Simulation summary

| Compound | Symmetry | System | Functional | Remark | Result |
|---|---|---|---|---|---|
| Cu₃Al | Pmmn | isolated 1.26 nm thick (100) slab, setting with b longer than a, 6-atomic-layer film | r²SCAN | not checked against measurements | excess energy with respect to bulk at 0 K 0.178 eV/atom; excess energy per unit nominal surface area at 0 K 1.49 J/m² |
| hydroxyl-terminated α-Al₂O₃(0001) (15.3 μ-OH/nm²) | - | band of the Al-O stretch of OH bonded to two Al (4 modes per cell) at the reacting site after the step O-H* + MoOCl4 → O-MoOCl3* + HCl, slab model with a cell area of 1.4 nm² | r2SCAN+rVV10 | such values missed their lab check in r2SCAN+rVV10; the product may have lower forms; less sure, as it couples to atoms that were held | intensity-weighted centroid of the harmonic frequencies 689 cm^-1 |